## Hf2P2S (P-3m1), (11-20) surface, 3.8 Å film
GGA-PBEsol results
E_surf: 0.72 J m⁻²

## Mg3ZnO4 (C2/m), (010) surface, 6.0 Å film
GGA-PBEsol results
E_surf: 2.06 J m⁻²

## CdSbS2Cl (Pnma), (001) surface, 12.8 Å film
GGA-PBE results
E_surf: 0.21 J m⁻²

## CrCoCu (Imm2), (100) surface, 5.0 Å film
GGA-PBEsol results
remark: doubtful
E_surf: 2.77 J m⁻²

## beta-tin-type indium antimonide (I-4m2), (100) slab, 11.6 Å thick
GGA-PBEsol results
E_surf: 0.36 J m⁻²

## SrCuO2 (Cmcm), (001) surface, 4.0 Å film
MACE-MPA-0 (machine-learned potential) results
E_surf: 0.82 J m⁻²

## Zn2SO (P4/mmm), (110) surface, 7.1 Å film
GGA-PBEsol results
E_surf: 0.02 J m⁻²

## trigonal MgZnO2 (P3m1), (11-20) slab, 9.9 Å thick
PBE+D3 results
remark: doubtful: it includes the strain energy of another functional's geometry
E_surf: 1.57 J m⁻²